First-principles data

We ran an optimally tuned hybrid with spin-orbit coupling on K$_2$PtTe$_2$ (space group Immm, #71) and found that its calculated bandgap energy is 1.85 eV.
When Ba$_3$Sr$_4$O$_7$ (space group R$\bar{3}$m, #166) is calculated with r2SCAN+rVV10, the formation energy from the elements is -2.93 eV per atom.
We ran r2SCAN+rVV10 on LiBeBO3 (space group P-1) and found that its density is 2.48 g/cm3, its E$_{compound}$ − E$_{competing}$ phases is 16 meV/atom and its cohesive energy is 6.09 eV per atom.
When Tm$_7$TiTa$_8$C$_{16}$ (space group P$\bar{1}$, #2) is calculated with r2SCAN meta-GGA, the formation energy from the elements is -0.74 eV per atom.
When La3PdCu3 (space group Cmcm) is calculated with r2SCAN meta-GGA, the G-modulus is 14 GPa and the elastic modulus is 40 GPa.
When calcium tellurate (CaTeO$_4$) (space group Pbcn, #60) is calculated with r2SCAN+rVV10, the density is 4.70 g/cm3, the E$_{compound}$ − E$_{competing}$ phases is -37 meV/atom and the cohesive energy is 4.70 eV per atom.
When the (11$\bar{1}$) facet of Mn$_2$Al$_2$Ge (space group C2/m, #12) is calculated with r2SCAN meta-GGA, the specific surface energy is 1.25 J m-2.
When the (031) surface of Nb3N (space group Pnma) is calculated with r2SCAN meta-GGA, the specific surface energy is 2.51 J m-2.
When the (100) facet of Sc$_4$O$_4$S$_3$ (space group Amm2, #38) is calculated with r2SCAN+rVV10 (remark: a learned potential puts a cut that couldn't be used 0.09 J/m² lower), the electron affinity at the semilocal level is 3.47 eV and the semi-local DFT ionization potential (IP) is 5.40 eV.
When Cu$_2$InBSe$_4$ (space group I$\bar{4}$, #82) is calculated with HSE06 hybrid DFT, the calculated E$_g$ (direct) is 1.71 eV and the calculated E$_g$^SOC is 1.62 eV.
We ran HSE06 hybrid DFT on CoSi$_{15}$N$_{32}$ (space group R$\bar{3}$, #148) and found that its calculated bandgap energy is 2.04 eV.
We ran r2SCAN meta-GGA on WFe$_3$Ni$_{12}$ (space group P4/mmm, #123) and found that its density is 9.91 g/cm3, its E$_{compound}$ − E$_{competing}$ phases is 33 meV/atom, its cohesive energy is 4.94 eV per atom and its N(E$_F$) is 0.56 per eV per atom.
When Na$_3$MnO$_4$ (space group Pmn2$_1$, #31) is calculated with r2SCAN+U (remark: the magnetic order is undecided), the largest atomic magnetic moment is 1.57 μ_B, the saturation magnetisation μ_0M_s is 0.20 T and the energy gain of the FM state over the most stable alternative spin configuration is 0.0 meV per magnetic atom.
We ran r2SCAN meta-GGA on a neutral N vacancy in HfTa$_5$N$_6$ (space group P$\bar{6}$2m, #189) (N-rich conditions) and found that its defect formation energy is 3.22 eV.
We ran r2SCAN+U on Ni2AlO2(BO3) (space group Pbam) and found that its G-modulus is 98 GPa and its elastic modulus is 253 GPa.
We ran HSE06 hybrid DFT on epsilon-silver vanadium oxide (remark: without LO-TO splitting) and found that its highest Γ-point phonon frequency is 1066 cm^-1.